DFT results

With r²SCAN, we obtain for ZnN6 [C2] a shortest bond length from Zn to its first coordination sphere of 1.974 Å and a maximum distance from Zn to its first-shell neighbors of 2.040 Å.

Calculations on Mg2HgZnS4 [Cm] with HSE06 yield a shortest bond length from Zn to its first coordination sphere of 2.350 Å and a maximum distance from Zn to its first-shell neighbors of 2.384 Å.

With r²SCAN, we obtain for Mg3Cd2Zn3O8 [Cm] a shortest bond length from Zn to its first coordination sphere of 1.964 Å and a maximum distance from Zn to its first-shell neighbors of 2.015 Å.

With r²SCAN, we obtain for Y4ZnPdAu2Al8 [Cm] a shortest bond length from Zn to its first coordination sphere of 2.712 Å and a maximum distance from Zn to its first-shell neighbors of 3.070 Å.